1. CuAg2SbTe4 [Cmmm]: hybrid DFT (HSE06) (remark: doubtful: the cell and its end members may not have kept one structure) energy of mixing from Ag3SbTe4 and Cu3SbTe4 in the C2/m structure 15.62 meV/atom